* CCCHCC* dissociation into CHCC* + C2* on ScSi(010) with a mixed Sc/Si termination (c < a < b): RPBE//rev-vdW-DF2 Ea from the adsorbed reactant 1.33 eV
* AlH(CH₂)(CH₃) + HCl abstraction channel of the gas-phase Cl + AlH(CH₃)₂ reaction: transition-state theory with Eckart tunneling on ωB97M-V//ωB97X-D3(BJ) (remark: in ωB97M-V at 300 °C it's limited by collisions, so only an upper bound; overstated, as the saddle lies below the reactants; the pair may be trapped as a complex) log10 P_rxn (per collision, T = 100 °C, high-pressure limit) 0.0, log10 P_rxn (per collision, T = 200 °C, high-pressure limit) 0.0, log10 P_rxn (per collision, T = 300 °C, high-pressure limit) -0.1, log10 P_rxn (per collision, T = 400 °C, high-pressure limit) -0.2
* one N atom replacing one O atom in amorphous In-Ga-Zn oxide (In:Ga:Zn atomic ratio 1:1:4), at the oxygen site bound to zinc at 1.97 and 1.97 Å and to indium at 2.08 and 2.48 Å prior to defect formation: HSE06 (remark: a learned potential made the glass; not checked against measurements, and a related check on crystals missed; one site in one model) O vacancy filling energy relative to ½N₂ (q = 0 empty, q = -1 filled, EF at the CBM, negative if exothermic) 1.05 eV, O vacancy filling energy relative to ½N₂ (q = +2 empty, q = -1 filled, EF at the CBM, negative if exothermic) 0.72 eV
* bcc Mo(100) with one surface Mo vacancy per cell, lateral cell area of 159 Å²: r2SCAN (remark: not checked against measurements; the bare face reconstructs in this cell) share of surface-reflected electrons that conserve k∥ 0.64, share of reflected electrons that change band 0.42
* clean Si(001)-2×1, reaction SbH3(g) → SbH2* + H* (dissociative adsorption) at neighbouring atoms of two dimers in one row (bare Si and bare Si), 2.36 nm² cell: r²SCAN+rVV10 (remark: a state with two lone dangling bonds may have a lower, spin-polarized form) Sb-Si bond length of the newly formed bond in the product 2.59 angstrom, H-Si bond length of the newly formed bond in the product 1.49 angstrom
* gaseous Ru(dmpd), name: (2,4-dimethylpentadienyl)ruthenium: ωB97X-D3(BJ) ZPE correction 4.366 eV
* dissociative electron ionisation of an isolated Hf(O)H molecule giving neutral HfH, O⁺ and 2 outgoing electrons: PBE0-D3(BJ)//ωB97X-D3(BJ) (remark: not checked against measurements) Eth (thermochemical, 0 K) 21.66 eV
* reaction dmpd* + O* → CH3C(CH2)CC(CH2)CH3* + OH* on Ru(10-11), dmpd: 2,4-dimethylpentadienyl: rev-vdW-DF2 (remark: this method missed its lab check) energy barrier measured from the isolated adsorbed reactants 1.39 eV
* amorphous 5:1:6 indium-gallium-zinc oxide, In atom (bonded to 5 O; 2.74 Å from the defect) at an O vacancy holding one H (charge +1; as H on metal; the missing O was bonded to 1 In, 1 Ga and 1 Zn; nearest metals Zn at 1.8 Å, Ga at 2.0 Å, In at 2.7 Å, Zn at 3.3 Å and Zn at 3.4 Å): r2SCAN (remark: not checked against measurements; a learned potential made the glass; without the cell's charged background, about 0.2 eV higher per unit of positive charge; with the core hole its sign may differ) initial-state contribution to the In 1s binding energy shift from the average over In atoms in the defect-free film 0.41 eV, In 1s BE shift (initial state only, same atom, defective minus pristine) 0.06 eV
* a shorted capacitor of polar (Pca21) Hf0.5Zr0.5O2 (001) between Mo(110) electrodes, 8 cation planes thick, ordered alloy, bcc Mo strained to fit the film, abrupt single-domain model, polarization counted from cubic fluorite, with 1/2 N added for each outermost cation at its top interface, at the top electrode: LDA on r²SCAN+rVV10 geometries (remark: the same calculation in r2SCAN+rVV10 missed its lab check; includes any change in the interface's bonding) n-type Schottky barrier for P away from the electrode relative to P toward it -0.08 eV
* Si₀.₅Ge₀.₅(100)-(2×1), with one F on each dimer atom, etch step (*Si)2GeF2 → the surface without it + GeF2(g) (GeF2 leaving; once the site has reacted with 1 F2), initial bond lengths at one Ge site: Ge–F 1.72 and 1.77 Å, Ge–Si 2.39 and 2.40 Å, cell area 1.22 nm²: RPBE//r²SCAN+rVV10 (remark: r2SCAN+rVV10 missed its lab check on desorption; one random arrangement of the alloy) ΔE_rxn (to separated products) 1.06 eV, desorption energy of the gaseous reaction product 0.07 eV
* the reaction MoO2Cl2* → MoOCl2* + O* on Si-terminated tetragonal MoSi2(112) precovered with 7.3 H per nm², 1.24 nm² cell: RPBE//rev-vdW-DF2 (remark: the surface itself rearranges; the layer rearranges into a higher form than its reference, and a lower one may exist; the clean surface was searched harder than the layer) coverage-induced shift of the transition-state energy from its clean-surface value, both relative to the gas phase 0.56 eV
* pristine Cu(111), reaction Hf(NEtMe)4 → C12H31HfN4* + H* (by C-H scission; Hf(NEtMe)4 = tetrakis(ethylmethylamido)hafnium) at a full inhibitor layer of pyridine (bound by pyridine → C5H4N* + ½ H2; 4.7 per nm²), less one molecule per cell,, surface cell area 1.48 nm²: r²SCAN+rVV10 d(C–H) of the reacting pair at the TS 1.75 angstrom, d(H–Cu) of the reacting pair at the TS 1.60 angstrom, d(C–Cu) of the reacting pair at the TS 2.18 angstrom
* an interstitial O2 molecule in amorphous In-Ga-Zn oxide (In:Ga:Zn = 10:1:1), charge 0, as a triplet O2 molecule, with O bonded to In at 2.61 Å, and O bonded to Zn at 2.40 Å: r2SCAN (remark: a learned potential made the glass) d_O–O 1.217 angstrom, highest harmonic vibrational frequency of the defect atoms (host fixed) 1475 cm^-1, mean Bader charge on those oxygen atoms -0.10 e
* gas-phase reaction [LaI3]2 → 2 LaI3: ωB97M-V//PBE0-D3(BJ) (remark: not checked against measurements) 298 K dissociation enthalpy 203.8 kJ/mol, Gibbs energy change on reaction at 298 K and 1 bar 147 kJ/mol, Gibbs energy change on reaction at 500 K and 1 bar 105 kJ/mol, Gibbs energy change on reaction at 700 K and 1 bar 62 kJ/mol
* isolated neutral Cr–Se atom pair, lowest-energy state found, with respect to the isolated atoms: scalar-relativistic ωB97M-V (remark: not checked against measurements) interaction energy at a separation of 2 Å -2.045 eV
* Sn:HfO₂, monoclinic P21/c, with Sn on 3.12% of cation sites and uncompensated V_O on 3.12% of O sites, stress-free, Hf₃₁SnO₆₂ SQS supercell, one configuration: r²SCAN+rVV10 (remark: not checked against measurements) pseudocubic lattice parameter, shortest axis 5.090 angstrom, intermediate pseudo-cubic cell parameter 5.163 angstrom, longest pseudocubic axis 5.284 angstrom
* bare anatase TiO₂(101) slab, ordered monolayer of the phosphonic acid C11H25O4P (R-PO(OH)2 → RPO3H* + H*, R = 11-hydroxyundecyl, H* on a surface anion): rev-vdW-DF2 (remark: not checked against measurements; a small difference, which magnifies errors; at one density or more, protons moved, so the layer isn't quite the equation's product) differential reaction energy per molecule from 3.45 to 5.17 molecules/nm² (negative = favorable) -2.5 eV
* Ga_int inside the layer in free-standing GaS monolayer: r²SCAN+rVV10 (remark: the same atoms are lower as another defect; not checked against measurements) binding energy of the free neutral atom to the sheet (positive if bound) -0.47 eV
* amorphous 3:1:2 indium-gallium-zinc oxide, Zn atom (bonded to 4 O; 3.31 Å from the defect) at interstitial H (charge -1; as a hydroxyl; nearest metals Ga at 2.4 Å, In at 2.6 Å, In at 2.7 Å, Zn at 3.3 Å and In at 3.6 Å): r2SCAN (remark: such values missed their lab check; a learned potential made the glass; it may ionize in a larger cell; metals trap two of the electrons, and in HSE06 such forms are almost never as stable as charge +1) ⁶⁷Zn C_Q -29.7 MHz, asymmetry ηQ of the quadrupole coupling tensor 0.76
* Al₄Sr₁₀Si₆O (space group Immm), r²SCAN geometry, a < b < c setting: r²SCAN + spin-orbit coupling + Boltzmann transport with a constant mean free path (remark: not checked against measurements) transverse orbital magnetoresistance Δρ/ρ at Bλ = 100 T nm (averaged over three axes) 2.0 %, transverse orbital magnetoresistance Δρ/ρ at Bλ = 1000 T nm (averaged over three axes) 100 %, longitudinal orbital magnetoresistance Δρ/ρ at Bℓ = 100 T nm, averaged over three axes 1.2 %, longitudinal orbital magnetoresistance Δρ/ρ at Bℓ = 1000 T nm, averaged over three axes 36 %
* hexagonal BN, Pt on the B site: r²SCAN+rVV10 with HSE06 band edges highest stable charge state 1 e, lowest thermodynamically stable charge state -3 e
* bare W(110), MoF6 adsorbed on a full inhibitor layer of acetic acid (bound by AcOH → C2H3O2* + ½ H2; 7.4 per nm²), 1.48 nm² cell: r²SCAN+rVV10 (remark: the adsorbed precursor is ionized, so this holds only at about one per cell) shortest distance from the molecule's F to an inhibitor's H 2.13 angstrom, height of the precursor Mo atom above the topmost heavy atom of the undisturbed layer 3.2 angstrom, sum of the Bader net atomic charges over the adsorbed molecule -0.81 e
* gas-phase ion-pair dissociation e⁻ + RuH₂(CO)₃ → RuH(CO)₃⁺ + H⁻ + e⁻: B2GP-PLYP-D3(BJ)//ωB97X-D3(BJ) (remark: not checked against measurements) Eth (thermochemical, 0 K) 9.72 eV
* gas-phase ion-pair dissociation e⁻ + WSCl₃ → WCl₃⁺ + S⁻ + e⁻: B2GP-PLYP-D3(BJ)//ωB97X-D3(BJ) (remark: not checked against measurements; a ground state's spin is unsure) Eth (thermochemical, 0 K) 11.39 eV
* amorphous form of InGaZnO₄, In atom (bonded to 6 O; 3.60 Å from the defect) at an O vacancy holding two H (charge +2; as one H on metal and a hydroxyl; the missing O was bonded to 2 Ga and 1 Zn; nearest metals Ga at 1.8 Å, Ga at 1.9 Å, Zn at 2.5 Å, Zn at 3.9 Å and Ga at 3.9 Å): r2SCAN (remark: such values missed their lab check, which had only other elements; a learned potential made the glass) ¹¹⁵In C_Q -122 MHz, asymmetry ηQ of the quadrupole coupling tensor 0.43
* wurtzite AlN alloyed with Be and Hf at 12.5% and 12.5% of the cation sites, respectively, σ = 0, monodomain, single SQS configuration, Al₃₆Be₆Hf₆N₄₈: r²SCAN+rVV10 (remark: not checked against measurements) elastic constant C11 348 GPa, elastic constant C12 146 GPa, elastic constant C13 128 GPa, elastic constant C33 284 GPa, elastic constant C44 112 GPa
* gas-phase dissociation MoCl3(NCMe)2⁺ → MoCl3(NCMe) + MeCN⁺, NCMe: acetonitrile: ωB97M-V//ωB97X-D3(BJ) (remark: not checked against measurements) fragmentation energy at 0 K 6.82 eV
* SiO₂ layer on the 4H-SiC(11̄00) surface, model's 64 Si atoms bonded to four C in the 4H-SiC in a stack: PBEsol on HSE06 geometries (remark: atoms' shifts narrowly missed their lab check; one small model of the interface; the frozen core made Si's shifts 12% too large in test molecules) mean initial-state Si 2p binding-energy shift (relative to the mean line inside the 4H-SiC) -0.02 eV, lowest initial-state Si 2p binding-energy shift (relative to the mean line inside the 4H-SiC) -0.38 eV, highest initial-state Si 2p binding-energy shift (relative to the mean line inside the 4H-SiC) 0.22 eV
* short-circuited TiN(111)/ZrO₂(100)/TiN(111) heterostructure with Ti-terminated TiN and with ZrO₂ in the tetragonal P42/nmc phase, 8 cation planes thick, clamped to the polar phase's lattice, pseudocubic indices, fourfold axis in the plane along the polar phase's long axis, rock-salt TiN strained to fit the film, abrupt single-domain model: PBEsol on r²SCAN+rVV10 geometries (remark: the same calculation in HSE06 missed its lab check; a band edge is near the Fermi level in r2SCAN+rVV10, so carriers may spill into the film) mean electron SBH of the two contacts 0.19 eV, average p-type Schottky barrier height of the two interfaces 3.87 eV
* aqueous conversion of [Cu(CHN4)(H2O)4]⁺ (square pyramidal, doublet, ligand bound by 1 ring N) to [Cu(CHN4)(H2O)3]⁺ (square planar, doublet, ligand bound by 1 ring N), balanced by liquid water; ligand, in any protonation state: tetrazolate: ωB97M-V/SMD//B3LYP-D4 with no outer waters (remark: not checked against measurements) ΔG°(25 °C) 14.3 kJ/mol
* half-Heusler MgNiSb (space group F-43m), r2SCAN structure: r2SCAN ballistic conductance per unit area across the (001) plane 0.709 ×10¹⁵ S/m², ballistic conductance per unit area across the (110) plane 0.697 ×10¹⁵ S/m², ballistic conductance per unit area across the (111) plane 0.738 ×10¹⁵ S/m²